| formula | space group | system | theory | remark | result |
|---|---|---|---|---|---|
| clean Pt(111) | - | ordered monolayer of the carboxylic acid C12H24O3 (R-COOH → RCOO* + ½ H2, R = 11-hydroxyundecyl), 3.75 molecules per nm², 1 per cell | optB88-vdW on rev-vdW-DF2 geometries | this kind of calculation missed its lab check; such changes were mostly too negative; noisy by about 0.05 eV | Φ$_{coated}$ − Φ$_{uncoated}$ -1.66 eV |
| hexagonal La2O3 | P-3m1 | Ti on La's site, charge +2, spin 1/2, about Cs symmetry, nucleus: O with 5 La at 2.67 to 2.81 Å and 4 O at 2.96 to 2.97 Å, with the most spin | r2SCAN on HSE06 geometries | in a test radical the isotropic part was over 25% off the all-electron value | ¹⁷O A$_{iso}$ -88.4 MHz; uniaxial hyperfine constant b of the oxygen-17 nucleus (A∥ = a + 2b) -116 MHz |
| amorphous Si$_2$N$_2$O network | - | reaction Si-O + CH3OH → Si-OCH3 + H-O of one molecule with one Si-O bond, at one 1.64 Å bond picked as typical, with the attacked Si bonded to 1 O and 3 N, and the leaving O to 2 Si at an angle of 128° to the bond | transition-state theory on r2SCAN+rVV10 | not checked against measurements; a learned potential made the glass; other bonds change too; may be several orders of magnitude too high; the attacked bond doesn't fully break; no tunnelling or back reaction | lg r at 25 °C (reaction frequency r per bond in s⁻¹, gas uptake equilibrated at 1 bar) -54.1 |
| amorphous GaZnO_x (Ga/Zn = 1/1) | - | Zn atom (bonded to 4 O; 3.63 Å from the defect) at an O vacancy holding two H (charge 0; as two H on metals; the missing O was bonded to 2 Ga and 1 Zn; nearest metals Ga at 1.7 Å, Ga at 2.9 Å, Ga at 3.1 Å, Zn at 3.6 Å and Ga at 3.7 Å) | HSE06 on r2SCAN geometries | such values missed their lab check; a learned potential made the glass; includes a lasting rearrangement of the glass | C_Q (e²qQ/h) of ⁶⁷Zn 23.8 MHz |
| amorphous InGaO_x (In/Ga = 1/5) | - | O atom (bonded to 1 In and 2 Ga; 3.10 Å from the defect) at an O vacancy holding one H (charge -1; as H on metal; the missing O was bonded to 1 In and 2 Ga; nearest metals Ga at 1.4 Å, Ga at 1.6 Å, In at 2.4 Å, Ga at 2.9 Å and Ga at 3.4 Å) | DFT-r2SCAN | such values missed their lab check; a learned potential made the glass; metals trap two of the electrons, and in HSE06 such forms are almost never as stable as charge +1 | ¹⁷O quadrupole coupling C_Q (eQV_zz/h) 6.26 MHz; quadrupolar asymmetry 0.50 |
| an extra Ag atom in amorphous InGaZnO4 | - | mean over cells' lowest sites | DFT-r2SCAN | not checked against measurements; a learned potential made the glass | ε(2+/+) − E$_v$ 0.29 eV |
| hydroxylated α-Al2O3(0001), with 15.3 bridging OH per nm² | - | band of the bend of CH bonded to two C and Ru (mixed with the C-C stretch of CH bonded to two C and Ru; umbrella of CH3 bonded to C; the highest in wavenumber of 5 such; 2 modes per cell) at the reacting site after the step O-H* + Ru(EtCp)2 → O-Ru(EtCp)* + EtCpH, 1.4 nm² cell | r2SCAN+rVV10 | such values missed their lab check in r2SCAN+rVV10; the product may have lower forms | lowest harmonic frequency in the band 1381 1/cm; highest harmonic normal-mode frequency within the band 1390 1/cm |
| an extra B atom in amorphous W2N | - | in one cell, at the highest saddle of the easiest endless path, with nearby atoms W 2.05, W 2.12, W 2.14, W 2.17, W 2.21 Å away, without zero-point energy | RPBE on rescaled r2SCAN geometries | not checked against measurements; for H in metallic glasses such barriers are mostly above the measured ones; a learned potential made the glass | permeation activation energy per atom, referred to the α-rhombohedral B reference state 1.23 eV; activation barrier for diffusion 3.24 eV |
| IGZO (ZnInGaO$_4$) | R3m, No. 160 | substitutional Sr on the Zn site (Sr$_\text{Zn}$), ordered model, neutral, 1e20 defects/cm³, averaged over directions | r2SCAN + T-matrix and Boltzmann transport | this method missed its lab check; the real, disordered material conducts heat much less well | lattice thermal conductivity κ$_L$ at 200 K 23.5 W m-1 K-1; lattice thermal conductivity κ$_L$ at 400 K 11.9 W m-1 K-1; lattice thermal conductivity κ$_L$ at 600 K 8.07 W m-1 K-1 |
| Ir(CH$_2$CHCH$_2$)$_3$ on the (211) surface of iridium precovered with 7.7 oxygen atoms per nm² | - | 1.82 nm² cell | r2SCAN+rVV10//rev-vdW-DF2 | the same calculation in rev-vdW-DF2 missed its lab check on clean surfaces | adsorbate binding energy (negative = attractive) -2.63 eV |
| (0001) surface of β-Si$_3$N$_4$ covered with NH$_2$ (6.0 nm⁻²) and NH (6.0 nm⁻²) | - | reaction N-SiHCl2* + NH2 → N-SiCl2* + NH3 (hydrogen abstraction by a radical; following N-H* + SiHCl3 → N-SiHCl2* + HCl; the grafted Si is bonded to one NH of the surface), 1.50 nm² cell | RPBE//r2SCAN+rVV10 | not checked against measurements | intrinsic activation energy (adsorbed state to transition state) 0.02 eV; ΔE‡ relative to separated reactants -0.01 eV; E$_a$,rev (from adsorbed products) 1.00 eV; overall barrier for reaction and desorption, taken as the largest uphill energy difference from any earlier to any later state 0.02 eV |
| bare Pd(111) | - | surface Pd atom (bonded to 9 Pd, and to Cl of the adsorbate; 0.1 Å above the adsorbate-free surface's top heavy atom; one of 7 alike) beside the adsorbed product of the step MoCl5 → MoCl4* + Cl*, coverage 0.95 per nm² | r2SCAN+rVV10 | may be in another magnetic state; the product may have lower forms | lower end of the Pd–Pd bond-length range 2.72 angstrom; d$_{max}$(Pd–Pd) 2.87 angstrom; bond length between surface Pd and adsorbate Cl 2.56 angstrom |
| Cu substitution for Si at the Si-terminated CoSi$_2$(111) ∥ N-terminated wurtzite AlN(000$\bar{1}$) CSL interface | - | substituting for Si 0.8 Å from the interface plane, one solute atom per 1.10 nm², matched at 9:13 surface cells, rotated by 13.9°, AlN strained by 0.7% and 0.7% | DFT-r2SCAN | not checked against measurements; an idealized interface, with no sites tried inside the AlN | impurity segregation energy with respect to a substitutional lattice site in bulk CoSi$_2$ (negative if bound) -1.30 eV |
| germanium vacancy (V_Ge) in the vicinity of the Ge(001)-GeO$_2$ interface | - | 5.1 Å into the Ge from interface 1, at a site bonded to 4 Ge | DFT-HSE06 | one site in one model; not converged with the cell's size; this method missed its lab check | defect effective U parameter centered on charge state 0 0.54 eV; defect effective U parameter centered on charge state -1 0.08 eV; defect effective U parameter centered on charge state -2 0.56 eV |
| Ge(110), with one H on each top Ge atom, after adsorbing 4.4 H per nm² | - | reaction H(g) → H(surface), 1.36 nm² cell | r2SCAN+rVV10 | this method missed its lab check on metals; a rebuilt layer, which a real surface needn't reach | mean differential reaction energy over the range from zero to this coverage -2.15 eV |
| a single Zn adatom at a close-packed step of Mo(110) | - | - | RPBE | the same calculation in r2SCAN+rVV10 missed its lab check on barriers | E$_a$ for hopping on the upper terrace 0.182 eV; activation energy for adatom hopping along the foot of the step 0.283 eV; downhill hopping barrier across the step, from the upper edge 0.337 eV; Ehrlich-Schwoebel (ES) barrier, hopping mechanism, as descent saddle minus terrace saddle 0.207 eV |
| gaseous Ga(CH2Ph)Cl2 | - | name: (benzyl)dichlorogallium | G0W0@ωB97X-D3(BJ)//ωB97X-D3(BJ) | not checked against measurements | negative of the energy of occupied level 8 relative to vacuum, counted from the highest, degenerate levels grouped 12.8 eV; negative of the energy of occupied level 9 relative to vacuum, counted from the highest, degenerate levels grouped 13.3 eV; negative of the energy of occupied level 10 relative to vacuum, counted from the highest, degenerate levels grouped 14.1 eV; negative of the energy of occupied level 11 relative to vacuum, counted from the highest, degenerate levels grouped 14.4 eV; negative of the energy of occupied level 12 relative to vacuum, counted from the highest, degenerate levels grouped 14.7 eV; negative of the energy of occupied level 13 relative to vacuum, counted from the highest, degenerate levels grouped 15.6 eV |
| amorphous In-Ga-Zn-O (In:Ga:Zn = 2:1:1) | - | nearest metal to an H on metal at interstitial H (charge -1) | HSE06 on r2SCAN geometries | such values missed their lab check; a learned potential made the glass; some sites include a lasting rearrangement of the glass; most sites probably have a lower form | ⁷¹Ga QCC magnitude (C_Q), avg. of 8 sites where the metal is Ga 17.9 MHz; smallest absolute ⁷¹Ga NQCC (C_Q) across 8 sites where that atom is Ga 2.9 MHz |
| amorphous In-Ga-Zn oxide (In:Ga:Zn = 5:1:3) | - | In atom (bonded to 6 O; 2.61 Å from the defect) at interstitial H (charge +1; as a hydroxyl; nearest metals Ga at 2.5 Å, In at 2.6 Å, In at 2.6 Å, In at 2.9 Å and In at 3.1 Å) | DFT-r2SCAN | such values missed their lab check, which had only other elements; a learned potential made the glass | ¹¹⁵In NQCC (C_Q) 115 MHz; quadrupolar asymmetry 0.54 |
| reaction Sc(cyclo[CCHCHCHCH])(Cp)* → Sc(Cp)* + cyclo[CCHCHCHCH]* on Sc/Si-terminated ScSi(010) (axes c < a < b) | - | - | harmonic transition-state theory on r2SCAN+rVV10//rev-vdW-DF2 | the same calculation in rev-vdW-DF2 missed its lab check on barriers; a much lower path may exist; no saddle, and the path may rise further | log10(k$_f$/s⁻¹) at 200 °C -11.5; log10(k$_f$/s⁻¹) at 300 °C -7.1; log10(k$_f$/s⁻¹) at 400 °C -3.9; common logarithm of the rate constant of the back reaction in s⁻¹ per site, at 300 °C and unit coverages 6.1 |
| transition state of the gas-phase protolysis Rh(EtCp)(chd) + HBr → Rh(chd)Br + EtCpH | - | singlet path; EtCpH: 1-ethylcyclopentadiene, chd: 1,3-cyclohexadiene | ωB97X-D3(BJ) | - | r_Rh–C (breaking bond) 2.21 angstrom; Mayer bond index of the breaking Rh···C bond 1.63; r_H–Br (breaking bond) 1.99 angstrom; Mayer bond index of the breaking H···Br bond 0.37; Rh···Br separation in the nascent bond 3.69 angstrom; BO_Mayer(Rh–Br) of the forming bond 0.08 |
| initially bare Al(110), then modified (added F: 17.8 per nm²) | - | recoil ejection of F from the surface, kick along the outward normal to the F atom, which has 2 F-Al bonds to the surface and is outermost, 0.90 nm² cell at 0 K | r2SCAN molecular dynamics | this method missed its lab check on differences between elements' cohesive energies; the fragment may still share charge with the slab where its flight was stopped; from the kinematics of one elastic head-on hit from behind, so not a sputtering threshold | lowest helium ion kinetic energy that can impart the threshold recoil 17.0 eV; lowest neon ion kinetic energy that can impart the threshold recoil 9.81 eV; lowest argon ion kinetic energy that can impart the threshold recoil 11.2 eV; lowest krypton ion kinetic energy that can impart the threshold recoil 16.3 eV; lowest xenon ion kinetic energy that can impart the threshold recoil 22.2 eV; minimum electron kinetic energy needed to reach the recoil threshold 78.8 keV |
| carbon (C) | Fd$\bar{3}$m, No. 227 | Sn–vacancy pair (V$_\text{C}$–Sn$_\text{C}$), net spin 2 μB at charge 0 and 1 μB at charge -1 | DFT-HSE06 | - | total mass-weighted distortion ΔQ (0/-1) 0.18 amu^½ Å; peak atomic displacement for the 0/-1 charge-state pair 0.01 angstrom |
| short-circuited TiN(111)/Pca2_1-ZrO$_2$(001)/TiN(111) heterostructure with each electrode terminated by its Ti plane | - | 8 cation planes thick, rock-salt TiN strained to fit the film, abrupt single-domain model, polarization counted from cubic fluorite, with 1/2 N added for each outermost cation at its top interface, polarized away from the top interface, at the interface that the polarization points away from | r2SCAN+rVV10 | not checked against measurements | interfacial Zr–Ti contact density (Zr in the film, Ti in the electrode) 23.8 per nm²; smallest interatomic separation between film-side Zr and electrode-side Ti 2.94 angstrom; mean interfacial bond length between film Zr and electrode Ti 3.42 angstrom |